First-principles data

At the r2SCAN-D4/SMD//B3LYP-D4 level, Ge–O bond cleavage in Ge(OH)2F-OSiH3 (a cluster model of SiGe oxide) by HF in aqueous solution (associative pathway, 3 additional explicit waters, etchant concentration 1 mol/L) (remark: this method missed its lab check) shows a Gibbs free energy of the reactant complex relative to the separated reactants at 25 °C of 9.6 kJ/mol, an activation free energy ΔG‡ from the isolated reactants to TS1 at 25 °C (H transfer with formation of the Ge-F bond) of 15.3 kJ/mol, a free-energy difference at 25 °C (first intermediate, an adduct, minus separated reactants) of -12.5 kJ/mol, a G(TS2) − G(separated reactants) for the Ge–O bond-forming and H-transfer step at 25 °C of 11.3 kJ/mol, a Gibbs energy ΔG of the 2nd intermediate (addition complex) relative to the infinitely separated reactants at 25 °C of -5.9 kJ/mol and a Gibbs energy ΔG at 25 °C of the third intermediate (an adduct) referenced to infinitely separated reactants of 14.2 kJ/mol.
At the ωB97M-V/SMD//B3LYP-D4 level, attack by two HF(aq) on the SiN_x model cluster Si(NH2)3-NHSiH3 with rupture of the Si–N bond (microsolvated by 3 additional H2O, c(preassociated etchant) = 1 mol/L, associative path) (remark: this method missed its lab check) shows a Gibbs free energy of the reactant complex relative to the separated reactants at 25 °C of -11.8 kJ/mol, a Gibbs free energy of the first transition state (Si-F bond formation) relative to the separated reactants at 25 °C of 6.2 kJ/mol, a free-energy difference at 25 °C (first intermediate, an adduct, minus separated reactants) of -50.6 kJ/mol, a G_rel of the 2nd TS (2 H transfers, T = 25 °C, zero at isolated reactants) of -42.8 kJ/mol, a Gibbs energy ΔG of the 2nd intermediate (addition complex) relative to the infinitely separated reactants at 25 °C of -80.4 kJ/mol and a ΔG(TS3, Si–F formation) vs. separated reactants at 25 °C of -59.1 kJ/mol.
At the ωB97M-V/C-PCM//B3LYP-D4 level, the aqueous cleavage of the Si-O bond of Si(CH3)3-OSiH3 (a cluster model of a low-k organosilicate) by acetic acid (associative pathway, 3 additional explicit waters, etchant concentration 1 mol/L) (remark: this method missed its lab check) shows a Gibbs free energy of the reactant complex relative to the separated reactants at 25 °C of 34.1 kJ/mol, a Gibbs free energy of the first transition state (Si-O bond formation) relative to the separated reactants at 25 °C of 133.8 kJ/mol, a ΔGIM relative to the sum of the isolated reactants (adduct intermediate, T = 25 °C) of 126.7 kJ/mol and a G_rel of the product complex (25 °C, reference: infinitely separated reactants) of 57.7 kJ/mol.
According to r2SCAN-D4/SMD//B3LYP-D4, the HF-facilitated hydrolytic rupture of the germanium–fluorine bond of [GeF4-F]⁻ under aqueous conditions (associative pathway, 3 additional explicit waters, etchant concentration 1 mol/L) (remark: this method missed its lab check) has a Gibbs free energy of the reactant complex relative to the separated reactants at 25 °C of 19.8 kJ/mol, a Gibbs free energy of the first transition state (Ge-O bond formation) relative to the separated reactants at 25 °C of 27.5 kJ/mol, a ΔGIM relative to the sum of the isolated reactants (adduct intermediate, T = 25 °C) of -25.9 kJ/mol, a Gibbs free energy of TS2 (Ge–F bond cleavage with 4 H transfers) relative to the separated reactants at 25 °C of 31.5 kJ/mol and a G_rel of the product complex (25 °C, reference: infinitely separated reactants) of 21.5 kJ/mol.
At the LC-ωPBE-D3(BJ)/SMD//B3LYP-D4 level, the Al–O scission reaction between NH3 and a water-solvated aluminum silicate cluster (Al(OH)2(H2O)-OSi(OH)3) (1 M etchant, 3 more waters treated explicitly, bond from the metal to the incoming group forms first) (remark: this method missed its lab check; includes the metal's uptake of water; the metal may hold too few waters; forms with a further bridge, which can be much lower, were left out) shows a Gibbs free energy of the reactant complex relative to the separated reactants at 25 °C of -35.1 kJ/mol, a Gibbs free energy of the first transition state (Al-N bond formation) relative to the separated reactants at 25 °C of 14.2 kJ/mol, a relative Gibbs energy of intermediate 1 (bond intact, new group other than H2O on the metal center, 25 °C, separated reactants = 0) of -14.2 kJ/mol, a G_rel of the 2nd TS (2 H transfers, T = 25 °C, zero at isolated reactants) of 20.4 kJ/mol, a relative Gibbs energy ΔG of INT2 (bond uncleaved, incoming non-water group bound to the metal, 25 °C, separated reactants as zero) of 4.3 kJ/mol and a TS3 free energy vs. free reactants (Al-O bond rupture, 25 °C) of 17.0 kJ/mol.
According to ωB97M-V/SMD//B3LYP-D4, H3O⁺-mediated Si–N hydrolysis in the SiN_x cluster model Si(NH2)2F-NH2 in aqueous acid (associative pathway, 3 additional explicit waters, etchant concentration 1 mol/L) (remark: this method missed its lab check) has a Gibbs free energy of the reactant complex relative to the separated reactants at 25 °C of -3.5 kJ/mol, a Gibbs free energy of the first transition state (Si-O bond formation) relative to the separated reactants at 25 °C of 6.5 kJ/mol, a free-energy difference at 25 °C (first intermediate, an adduct, minus separated reactants) of -22.9 kJ/mol, a Gibbs energy ΔG of the 2nd intermediate (addition complex) relative to the infinitely separated reactants at 25 °C of -22.9 kJ/mol, a Gibbs energy ΔG at 25 °C of the third intermediate (an adduct) referenced to infinitely separated reactants of -14.9 kJ/mol and a ΔG_IM4 relative to the sum of the isolated reactants (adduct, T = 25 °C) of -80.7 kJ/mol.
According to ωB97M-V/SMD//B3LYP-D4, Si–H bond scission by HCl(aq) in the SiH(SiH3)2–H cluster model of Si (adduct-free direct pathway, 1 M etchant as a preformed complex, 3 added explicit waters) (remark: this method missed its lab check) has a Gibbs free energy of the reactant complex relative to the separated reactants at 25 °C of 29.6 kJ/mol, a free energy barrier measured from the isolated reactants at 25 °C for forming Si–Cl and breaking Si–H with 2 H transfers of 106.0 kJ/mol and a G_rel of the product complex (25 °C, reference: infinitely separated reactants) of -18.2 kJ/mol.
According to ωB97M-V/C-PCM//B3LYP-D4, the aqueous cleavage of the B-O bond of [B(OH)3-OSiH3]⁻ (a cluster model of borosilicate glass) by water (helped by H3PO4) (3 further explicit waters, etchant at 1 mol/L, dissociative path) (remark: this method missed its lab check) has a Gibbs free energy of the reactant complex relative to the separated reactants at 25 °C of -34.6 kJ/mol, a Gibbs energy of the first transition state relative to the separated reactants (B-O breaks and 2 H transfers, 25 °C) of -11.4 kJ/mol, a G_INT − ΣG(isolated reactants) at 25 °C for the bond-broken intermediate with the vacated site unoccupied of -51.2 kJ/mol, a ΔG‡(TS2) with respect to the separated reactants for B–O bond formation at 25 °C of -8.2 kJ/mol and a G_rel of the product complex (25 °C, reference: infinitely separated reactants) of -4.5 kJ/mol.
According to ωB97M-V/C-PCM//B3LYP-D4, the aqueous cleavage of the Si-Ge bond of SiH2(OH)-GeH3 (a cluster model of SiGe) by HF (3 further explicit waters, etchant at 1 mol/L, associative path) (remark: this method missed its lab check) has a Gibbs free energy of the reactant complex relative to the separated reactants at 25 °C of 23.2 kJ/mol, a free-energy difference at 25 °C (first intermediate, an adduct, minus separated reactants) of 63.6 kJ/mol, a ΔG of TS2 vs. separated reactants (Si–Ge cleavage, 25 °C) of 69.6 kJ/mol, a Gibbs free energy of the second intermediate (bond cleaved, new group on the central atom) relative to the separated reactants at 25 °C of 60.6 kJ/mol and a G_rel of the product complex (25 °C, reference: infinitely separated reactants) of -87.3 kJ/mol.
According to PBE0-D3(BJ)/SMD//B3LYP-D4, the aqueous cleavage of the Sn-O bond of Sn(OH)3-OGa(OH)2(H2O) (a cluster model of an oxide of In, Ga, Zn or Sn, such as IGZO or ITO) by HCl (pathway with the new ligand coordinating to the metal first, 3 additional explicit waters, preformed etchant complex at 1 mol/L) (remark: this method missed its lab check; includes the metal's uptake of water; the metal may hold too few waters; forms with a further bridge, which can be much lower, were left out) has a Gibbs free energy of the reactant complex relative to the separated reactants at 25 °C of -77.9 kJ/mol, a Gibbs free energy of the first transition state (Sn-Cl bond formation) relative to the separated reactants at 25 °C of -40.3 kJ/mol, a relative Gibbs energy of intermediate 1 (bond intact, new group other than H2O on the metal center, 25 °C, separated reactants = 0) of -68.8 kJ/mol, a G_rel of the 2nd TS (2 H transfers, T = 25 °C, zero at isolated reactants) of -65.0 kJ/mol, a relative Gibbs energy ΔG of INT2 (bond uncleaved, incoming non-water group bound to the metal, 25 °C, separated reactants as zero) of -97.6 kJ/mol and a TS3 free energy vs. free reactants (Sn-O bond rupture, 25 °C) of -54.1 kJ/mol.
At the ωB97M-V/C-PCM//B3LYP-D4 level, H3PO4-mediated Al–O bond scission in the Al2O3 model cluster AlF2(H2O)-OAl(OH)2(H2O) in water (1 M etchant, 3 more waters treated explicitly, bond from the metal to the incoming group forms first) (remark: this method missed its lab check; includes the metal's uptake of water; the metal may hold too few waters; forms with a further bridge, which can be much lower, were left out) shows a Gibbs free energy of the reactant complex relative to the separated reactants at 25 °C of -8.2 kJ/mol, a Gibbs free energy of the first transition state (Al-O bond formation) relative to the separated reactants at 25 °C of -2.8 kJ/mol, a Gibbs energy with respect to the infinitely separated reactants of the intermediate with the bond intact and a new group other than water coordinated to the metal at 25 °C of -50.4 kJ/mol, a ΔG of TS2 vs. separated reactants (Al–O cleavage, 25 °C) of -18.8 kJ/mol and a G_rel of the product complex (25 °C, reference: infinitely separated reactants) of -37.7 kJ/mol.
At the LC-ωPBE-D3(BJ)/SMD//B3LYP-D4 level, Si–N bond cleavage by aqueous H2PO4⁻ in the silicon nitride cluster model Si(OH)3-NHSiH3 (associative pathway, 3 additional explicit waters, etchant concentration 1 mol/L) (remark: this method missed its lab check) shows a Gibbs free energy of the reactant complex relative to the separated reactants at 25 °C of 3.3 kJ/mol, an activation free energy ΔG‡ from the isolated reactants to TS1 at 25 °C (H transfer with formation of the Si-O bond) of 58.0 kJ/mol, a ΔGIM relative to the sum of the isolated reactants (adduct intermediate, T = 25 °C) of -2.5 kJ/mol, a ΔG of TS2 vs. separated reactants (Si–N cleavage, 25 °C) of 6.9 kJ/mol and a G_rel of the product complex (25 °C, reference: infinitely separated reactants) of -28.6 kJ/mol.
According to r2SCAN-D4/SMD//B3LYP-D4, the Sn–O scission reaction between HF and a water-solvated tin silicate cluster (Sn(OH)3-OSi(OH)3) (1 M etchant, 3 more waters treated explicitly, bond from the metal to the incoming group forms first) (remark: this method missed its lab check; includes the metal's uptake of water; the metal may hold too few waters; forms with a further bridge, which can be much lower, were left out) has a Gibbs free energy of the reactant complex relative to the separated reactants at 25 °C of -56.7 kJ/mol, a Gibbs free energy of the first transition state (Sn-F bond formation and 2 H transfers) relative to the separated reactants at 25 °C of -7.0 kJ/mol, a Gibbs energy with respect to the infinitely separated reactants of the intermediate with the bond intact and a new group other than water coordinated to the metal at 25 °C of -50.6 kJ/mol, a ΔG of TS2 vs. separated reactants (Sn–O cleavage, 25 °C) of -29.7 kJ/mol and a G_rel of the product complex (25 °C, reference: infinitely separated reactants) of -61.0 kJ/mol.
At the ωB97M-V/C-PCM//B3LYP-D4 level, the Si–F bond-breaking reaction of Si(SiH3)3–F, a cluster model for Si following halogen-based etching, with OH⁻(aq) (associative pathway, 4 additional explicit waters, etchant concentration 1 mol/L) (remark: this method missed its lab check) shows a Gibbs free energy of the reactant complex relative to the separated reactants at 25 °C of 16.2 kJ/mol, a ΔGIM relative to the sum of the isolated reactants (adduct intermediate, T = 25 °C) of -23.2 kJ/mol, a ΔG of TS2 vs. separated reactants (Si–F cleavage, 25 °C) of -5.7 kJ/mol and a G_rel of the product complex (25 °C, reference: infinitely separated reactants) of -30.3 kJ/mol.
At the ωB97M-V/C-PCM//B3LYP-D4 level, H3PO4-mediated Si–N bond hydrolysis in Si(CH3)3–NHSiH3 (SiCN cluster model) in water (direct mechanism with no adduct intermediate, 3 additional explicit waters, etchant concentration 1 mol/L) (remark: this method missed its lab check) shows a Gibbs free energy of the reactant complex relative to the separated reactants at 25 °C of 26.2 kJ/mol, a ΔGTS vs. isolated reactants (Si–O formation + Si–N scission + H transfer, T = 25 °C) of 63.7 kJ/mol and a G_rel of the product complex (25 °C, reference: infinitely separated reactants) of -17.7 kJ/mol.
At the ωB97M-V/SMD//B3LYP-D4 level, the aqueous cleavage of the Si-N bond of Si(OH)3-NHSiH3 (a cluster model of silicon nitride) by HF with acetic acid (3 further explicit waters, etchant at 1 mol/L, its parts already together, associative path) (remark: this method missed its lab check) shows a Gibbs free energy of the reactant complex relative to the separated reactants at 25 °C of 25.1 kJ/mol, a Gibbs free energy of the first transition state (Si-F bond formation) relative to the separated reactants at 25 °C of 36.2 kJ/mol, a ΔGIM relative to the sum of the isolated reactants (adduct intermediate, T = 25 °C) of -13.2 kJ/mol, a ΔG of TS2 vs. separated reactants (Si–N cleavage, 25 °C) of -4.8 kJ/mol and a G_rel of the product complex (25 °C, reference: infinitely separated reactants) of -39.9 kJ/mol.
At the r2SCAN-D4/SMD//B3LYP-D4 level, the aqueous cleavage of the Si-O bond of SiH(OSiH3)2-OSiH3 (a cluster model of hydrogen silsesquioxane) by acid hydrolysis with H3O⁺ (3 further explicit waters, etchant at 1 mol/L, associative path) (remark: this method missed its lab check; probably too high, as the hydronium must stay beside the bond) shows a Gibbs free energy of the reactant complex relative to the separated reactants at 25 °C of 42.6 kJ/mol, an activation free energy ΔG‡ from the isolated reactants to TS1 at 25 °C (H transfer with formation of the Si-O bond) of 85.5 kJ/mol, a free-energy difference at 25 °C (first intermediate, an adduct, minus separated reactants) of 80.7 kJ/mol, a Gibbs energy ΔG of the 2nd intermediate (addition complex) relative to the infinitely separated reactants at 25 °C of 82.4 kJ/mol, a ΔG_TS2 (Si-O breaking + H transfer, T = 25 °C, relative to the free reactants) of 86.0 kJ/mol and a G_rel of the product complex (25 °C, reference: infinitely separated reactants) of 52.4 kJ/mol.
According to PBE0-D3(BJ)/SMD//B3LYP-D4, the aqueous-phase reaction in which H2O2 oxidizes the Si-H bond of a SiH2(GeH3)-H cluster used to model SiGe (microsolvated by 3 additional H2O, c(etchant) = 1 mol/L, oxidation in multiple steps) (remark: this method missed its lab check) has a Gibbs free energy of the reactant complex relative to the separated reactants at 25 °C of 27.8 kJ/mol, a ΔGIM relative to the sum of the isolated reactants (adduct intermediate, T = 25 °C) of 96.8 kJ/mol, a free energy of the second transition state (formation of the H-O bond with cleavage of the Si-H and O-O bonds) with respect to the isolated reactants at 25 °C of 124.9 kJ/mol and a G_rel of the product complex (25 °C, reference: infinitely separated reactants) of -392.2 kJ/mol.
At the ωB97M-V/SMD//B3LYP-D4 level, NH3-mediated In–P bond hydrolysis in In(OH)2(H2O)–PH2 (InP cluster model) in water (hydrolysis reaction, 3 additional explicit waters, etchant concentration 1 mol/L) (remark: this method missed its lab check; includes the metal's uptake of water; the metal may hold too few waters) shows a Gibbs free energy of the reactant complex relative to the separated reactants at 25 °C of -8.4 kJ/mol, a G(TS1) − G(separated reactants) for H transfer at 25 °C of 84.1 kJ/mol, a Gibbs free energy of the intermediate (bond intact, no new ligand other than water on the metal) relative to the separated reactants at 25 °C of 31.5 kJ/mol and a G_rel of the product complex (25 °C, reference: infinitely separated reactants) of 22.7 kJ/mol.
At the ωB97M-V/C-PCM//B3LYP-D4 level, the aqueous cleavage of the Si-O bond of Si(OH)3-OSi(OH)3 (a cluster model of SiO2) by water (3 further explicit waters, in pure water, associative path) (remark: this method missed its lab check) shows a Gibbs free energy of the reactant complex relative to the separated reactants at 25 °C of -1.8 kJ/mol, a ΔGIM relative to the sum of the isolated reactants (adduct intermediate, T = 25 °C) of 84.5 kJ/mol and a G_rel of the product complex (25 °C, reference: infinitely separated reactants) of 22.2 kJ/mol.
According to ωB97M-V/C-PCM//B3LYP-D4, the wet-etch step in which aqueous OH⁻ breaks the Si-O bond of the SiO2 cluster model SiF3-OSi(OH)3 (associative pathway, 3 additional explicit waters, etchant concentration 1 mol/L) (remark: this method missed its lab check) has a Gibbs free energy of the reactant complex relative to the separated reactants at 25 °C of -25.5 kJ/mol, a free-energy difference at 25 °C (first intermediate, an adduct, minus separated reactants) of -94.0 kJ/mol, a ΔG‡(TS2) with respect to the separated reactants for Si–O bond formation at 25 °C of -59.6 kJ/mol, a Gibbs energy ΔG of the 2nd intermediate (addition complex) relative to the infinitely separated reactants at 25 °C of -65.0 kJ/mol, a G(TS3) − G(separated reactants) at 25 °C for Si–O bond breaking with 3 H transfers of -17.0 kJ/mol and a G_rel of the product complex (25 °C, reference: infinitely separated reactants) of -85.0 kJ/mol.
According to r2SCAN-D4/SMD//B3LYP-D4, Si-C bond breaking in the Si(OH)3-CH2SiH3 model cluster for SiC or SiCO (etchant: HF, solvent: water) (microsolvated by 2 additional H2O, c(etchant) = 1 mol/L, dissociative path) (remark: this method missed its lab check) has a Gibbs free energy of the reactant complex relative to the separated reactants at 25 °C of 12.7 kJ/mol, a Gibbs energy of the first transition state relative to the separated reactants (Si-C breaks and 2 H transfers, 25 °C) of 139.8 kJ/mol, a G_INT − ΣG(isolated reactants) at 25 °C for the bond-broken intermediate with the vacated site unoccupied of 100.8 kJ/mol, a Gibbs free energy of TS2 (Si–F bond formation and 2 H transfers) relative to the separated reactants at 25 °C of 126.2 kJ/mol and a G_rel of the product complex (25 °C, reference: infinitely separated reactants) of -90.8 kJ/mol.
According to ωB97M-V/C-PCM//B3LYP-D4, aqueous-phase Si–O bond scission by F⁻ in the Si(OH)3-OGe(OH)3 model cluster for the oxide of SiGe (associative pathway, 3 additional explicit waters, etchant concentration 1 mol/L) (remark: this method missed its lab check) has a Gibbs free energy of the reactant complex relative to the separated reactants at 25 °C of -6.6 kJ/mol, a Gibbs free energy of the first transition state (Si-F bond formation) relative to the separated reactants at 25 °C of 23.3 kJ/mol, a ΔGIM relative to the sum of the isolated reactants (adduct intermediate, T = 25 °C) of -0.3 kJ/mol, a ΔG of TS2 vs. separated reactants (Si–O cleavage, 25 °C) of 41.9 kJ/mol and a G_rel of the product complex (25 °C, reference: infinitely separated reactants) of 17.3 kJ/mol.
At the r2SCAN-D4/SMD//B3LYP-D4 level, the aqueous cleavage of the Si-O bond of SiF2-O in the ring SiF2O(SiH2O)3 (a cluster model of SiO2) by HF with H3O⁺ (microsolvated by 3 additional H2O, c(preassociated etchant) = 1 mol/L, associative path) (remark: this method missed its lab check) shows a Gibbs free energy of the reactant complex relative to the separated reactants at 25 °C of 33.7 kJ/mol, an activation free energy ΔG‡ from the isolated reactants to TS1 at 25 °C (H transfer with formation of the Si-F bond) of 52.3 kJ/mol, a free-energy difference at 25 °C (first intermediate, an adduct, minus separated reactants) of 39.1 kJ/mol, a Gibbs energy ΔG of the 2nd intermediate (addition complex) relative to the infinitely separated reactants at 25 °C of 47.0 kJ/mol, a Gibbs energy ΔG at 25 °C of the third intermediate (an adduct) referenced to infinitely separated reactants of 52.0 kJ/mol and a G_rel of the product complex (25 °C, reference: infinitely separated reactants) of 43.9 kJ/mol.
According to PBE0-D3(BJ)/SMD//B3LYP-D4, the aqueous-phase peracetic acid oxidation of the Ge-Si bond in a GeH2(SiH3)-SiH3 cluster representing SiGe (concerted oxidation with 3 additional explicit waters, etchant concentration 1 mol L⁻¹) (remark: this method missed its lab check) has a Gibbs free energy of the reactant complex relative to the separated reactants at 25 °C of 22.5 kJ/mol, a Gibbs energy of the transition state relative to the separated reactants (Ge-O forms, Si-O forms, Ge-Si breaks, O-O breaks and 2 H transfers, 25 °C) of 98.6 kJ/mol and a G_rel of the product complex (25 °C, reference: infinitely separated reactants) of -381.0 kJ/mol.
According to ωB97M-V/C-PCM//B3LYP-D4, the V-O bond-breaking step in wet etching of V2O5 (modeled by the VO(OH)2-OVO(OH)2 cluster) by liquid water (3 extra explicit H2O, pure water, hydrolysis reaction) (remark: this method missed its lab check; includes the metal's uptake of water; the metal may hold too few waters; forms with a further bridge, which can be much lower, were left out) has a Gibbs free energy of the reactant complex relative to the separated reactants at 25 °C of 38.4 kJ/mol, a Gibbs free energy of activation for V–O bond cleavage at 25 °C relative to the separated reactants of 89.2 kJ/mol and a G_rel of the product complex (25 °C, reference: infinitely separated reactants) of 47.4 kJ/mol.
At the LC-ωPBE-D3(BJ)/SMD//B3LYP-D4 level, H3PO4-mediated Si–O bond hydrolysis in Si(OSiH3)(OH)F–OSiH3 (SiO2 cluster model) in water (associative pathway, 3 additional explicit waters, etchant concentration 1 mol/L) (remark: this method missed its lab check) shows a Gibbs free energy of the reactant complex relative to the separated reactants at 25 °C of 17.0 kJ/mol, a Gibbs free energy of the first transition state (Si-O bond formation) relative to the separated reactants at 25 °C of 66.0 kJ/mol, a free-energy difference at 25 °C (first intermediate, an adduct, minus separated reactants) of 41.1 kJ/mol, a G_rel of the 2nd TS (H transfer, 25 °C, reference: reactants at infinite separation) of 53.5 kJ/mol, a Gibbs energy ΔG of the 2nd intermediate (addition complex) relative to the infinitely separated reactants at 25 °C of 49.1 kJ/mol and a Gibbs energy ΔG at 25 °C of the third intermediate (an adduct) referenced to infinitely separated reactants of 58.4 kJ/mol.
According to ωB97M-V/SMD//B3LYP-D4, the aqueous cleavage of the Si-C bond of Si(OH)3-CH2Cl (a cluster model of a low-k film, as made or after a plasma) by HF (associative pathway, 3 additional explicit waters, etchant concentration 1 mol/L) (remark: this method missed its lab check) has a Gibbs free energy of the reactant complex relative to the separated reactants at 25 °C of 17.3 kJ/mol, a Gibbs free energy of the first transition state (Si-F bond formation and 2 H transfers) relative to the separated reactants at 25 °C of 57.2 kJ/mol, a ΔGIM relative to the sum of the isolated reactants (adduct intermediate, T = 25 °C) of 41.7 kJ/mol, a Gibbs free energy of TS2 (Si–C bond cleavage with 2 H transfers) relative to the separated reactants at 25 °C of 146.8 kJ/mol and a G_rel of the product complex (25 °C, reference: infinitely separated reactants) of -103.7 kJ/mol.
At the ωB97M-V/C-PCM//B3LYP-D4 level, HCl-mediated In–O bond scission in the In2O3 model cluster InF2(H2O)-OIn(OH)2(H2O) in water (pathway with the new ligand coordinating to the metal first, 3 additional explicit waters, preformed etchant complex at 1 mol/L) (remark: this method missed its lab check; includes the metal's uptake of water; the metal may hold too few waters; forms with a further bridge, which can be much lower, were left out) shows a Gibbs free energy of the reactant complex relative to the separated reactants at 25 °C of -140.9 kJ/mol, a Gibbs free energy of the first transition state (In-Cl bond formation) relative to the separated reactants at 25 °C of -90.3 kJ/mol, a Gibbs energy with respect to the infinitely separated reactants of the intermediate with the bond intact and a new group other than water coordinated to the metal at 25 °C of -156.2 kJ/mol, a ΔG of TS2 vs. separated reactants (In–O cleavage, 25 °C) of -97.2 kJ/mol and a G_rel of the product complex (25 °C, reference: infinitely separated reactants) of -89.6 kJ/mol.
At the ωB97M-V/C-PCM//B3LYP-D4 level, the aqueous cleavage of the Si-N bond of Si(NHSiH3)3-NH2 (a cluster model of silicon nitride) by water (helped by NH3) (3 further explicit waters, etchant at 1 mol/L, associative path) (remark: this method missed its lab check) shows a Gibbs free energy of the reactant complex relative to the separated reactants at 25 °C of 25.8 kJ/mol, an activation free energy ΔG‡ from the isolated reactants to TS1 at 25 °C (H transfer with formation of the Si-O bond) of 81.4 kJ/mol, a free-energy difference at 25 °C (first intermediate, an adduct, minus separated reactants) of 76.6 kJ/mol, a G_rel of the 2nd TS (H transfer, 25 °C, reference: reactants at infinite separation) of 77.5 kJ/mol, a Gibbs energy ΔG of the 2nd intermediate (addition complex) relative to the infinitely separated reactants at 25 °C of 18.8 kJ/mol and a G_rel of the product complex (25 °C, reference: infinitely separated reactants) of -13.9 kJ/mol.
At the ωB97M-V/SMD//B3LYP-D4 level, H3O⁺-mediated Si–N hydrolysis in the SiN_x cluster model Si(NH2)3-NHSiH3 in aqueous acid (associative pathway, 3 additional explicit waters, etchant concentration 1 mol/L) (remark: this method missed its lab check) shows a Gibbs free energy of the reactant complex relative to the separated reactants at 25 °C of -23.3 kJ/mol, a Gibbs free energy of the first transition state (Si-O bond formation) relative to the separated reactants at 25 °C of -4.3 kJ/mol, a free-energy difference at 25 °C (first intermediate, an adduct, minus separated reactants) of -20.8 kJ/mol, a G_rel of the 2nd TS (3 H transfers, T = 25 °C, zero at isolated reactants) of 1.2 kJ/mol, a Gibbs energy ΔG of the 2nd intermediate (addition complex) relative to the infinitely separated reactants at 25 °C of -74.0 kJ/mol and a ΔG(TS3, Si–O formation) vs. separated reactants at 25 °C of -21.1 kJ/mol.
According to ωB97M-V/SMD//B3LYP-D4, Ge–O bond cleavage in Ge(OH)3-OSi(OH)3 (a cluster model of SiGe oxide) by H3PO4 in aqueous solution (associative pathway, 3 additional explicit waters, etchant concentration 1 mol/L) (remark: this method missed its lab check) has a Gibbs free energy of the reactant complex relative to the separated reactants at 25 °C of 0.7 kJ/mol, a Gibbs free energy of the first transition state (Ge-O bond formation) relative to the separated reactants at 25 °C of 33.5 kJ/mol, a free-energy difference at 25 °C (first intermediate, an adduct, minus separated reactants) of 15.4 kJ/mol, a G_rel of the 2nd TS (H transfer, 25 °C, reference: reactants at infinite separation) of 40.9 kJ/mol, a Gibbs energy ΔG of the 2nd intermediate (addition complex) relative to the infinitely separated reactants at 25 °C of 36.1 kJ/mol and a TS3 free energy vs. free reactants (Ge-O bond rupture, 25 °C) of 37.7 kJ/mol.